Substitutional Br on the Cl site in a sheet of CoO8Cl2 (1 in 6) was studied in DFT-PBEsol, where its total magnetic moment per cell equals 9 μ_B and its maximum spin magnetic moment on a single atom equals 2.479 μ_B.
A (10-10)-oriented surface of ScNiSn [P-62m, no. 189] (6.2 Å film) was studied in DFT-r2SCAN, where its mean NN distance equals 2.619 Å, its geometric slab thickness excluding atomic radii equals 4.708 Å and its shortest interatomic distance equals 2.535 Å.
A (001)-oriented surface of Ca2Pd2Au3 [C2/m, no. 12] (12.8 Å film) was studied in r2SCAN+SOC, where its density of states within about 0.2 eV of the Fermi energy equals 0.341 states/eV per atom.
A neutral Ag-on-Sn antisite defect in Nb4AgSnC2 [P-6m2, no. 187] (32-atom cell, from the pure elements) was studied in DFT-HSE06 (remark: doubtful: it includes the strain energy of another functional's geometry), where its ΔEf equals 0.01 eV.
A neutral native Zr interstitial in Zr6MnIn2 [P-62m, no. 189] (27-atom cell, from the pure elements) was studied in DFT (LDA) (remark: doubtful: it includes the strain energy of another functional's geometry), where its ΔEf equals 1.99 eV.
A (001)-oriented surface of iron dititanate [Cmcm, no. 63] (5.0 Å film) was studied in DFT-PBEsol, where its E_surf equals 1.34 J/m2.
Within r2SCAN+rVV10, a (100)-oriented surface of BeZnSe2 [Pmn2_1, no. 31] (9.5 Å film) is found to have an ionization potential (IP) of 6.13 eV.
Within DFT-HSE06, a thin film exposing the (10-10) face of Ni2InGa2 (about 11 Å thick (on the ordered crystal's own axes), with Pb for the outermost Ga) is found to have a WF of 4.16 eV.
Within DFT-r2SCAN, a neutral Hg-on-Cd antisite (site 1 of 2) in Cd4HgTe5 [I-4m2] (30-atom cell, from the pure elements) is found to have a ΔEf of 0.76 eV.
Within DFT-PBEsol, Y2Pd2Au [P4/mbm] (remark: doubtful) is found to have a density of states within about 0.2 eV of the Fermi energy of 0.532 states/eV per atom.
Within DFT-HSE06, a (110)-oriented surface of V2CrMn [Fm-3m, no. 225] (6.1 Å film) is found to have a WF of 4.93 eV.
A (110)-oriented surface of Ti5MoRu4 [P4/mmm, no. 123] (8.6 Å film) was studied in DFT-r2SCAN, where its WF equals 4.55 eV.